the Si atom jump along Si(0)–Si(2+)–O (entry 7, d(Si–Si) = 2.40 Å, θ(Si–O–Si) = 136°) in Si(001)/SiO₂ interface model A at a strain of -7.0% was studied in r²SCAN (CP2K, on a learned potential's structure), where its formation energy relative to the atom in crystalline Si equals 4.06 eV and its migration barrier equals 0.508 eV.